Nb₅SiAs₂ [I4/mcm]; r²SCAN; formation energy -0.69 eV/atom
MoO3 [P212121]; HSE; formation energy -1.79 eV/atom; vs expt.: MoO3 (molybdite, Pnma): formation enthalpy -745.2 kJ/mol (298 K)
In₃S₄ (indium sulfide) [C2/m]; r²SCAN; formation energy -0.71 eV/atom
Cs₄PbFeO₆ (cesium lead iron oxide) [Amm2]; r²SCAN+U; formation energy -1.45 eV/atom
Sr2LaO3 [R-3m]; r²SCAN+rVV10; formation energy -3.00 eV/atom
Cu₃AsS₂ [Imm2]; r²SCAN; formation energy -0.13 eV/atom
LiCaAlBi₂ intermetallic [P2/m]; HSE; formation energy -0.56 eV/atom
alpha-PdCl₂ [Pnnm]; r²SCAN; formation energy -0.64 eV/atom; vs expt.: formation enthalpy -163 kJ/mol, or -0.563 eV/atom (orthorhombic)
CuNi₃O₄ (copper nickel oxide) [Cmmm]; r²SCAN+U; formation energy -1.09 eV/atom
zinc-blende GeSi [F-43m]; r²SCAN+rVV10; formation energy 0.01 eV/atom
NaW₃Te₃ (sodium tungsten telluride) [P6₃/m]; r²SCAN+rVV10; formation energy -0.28 eV/atom
SrGe₃Si₄ [R-3m]; r²SCAN; formation energy -0.18 eV/atom
Ba₃Bi₄O₁₂ (barium bismuth oxide) [P4/mmm]; r²SCAN; formation energy -1.75 eV/atom
Ga₂Ge₂S₇ [Imm2]; r²SCAN+rVV10; formation energy -0.57 eV/atom
HfGe₂O₆ [P4₂/mnm]; HSE; formation energy -2.25 eV/atom
Zr8N9 [P-31m]; r²SCAN; formation energy -1.89 eV/atom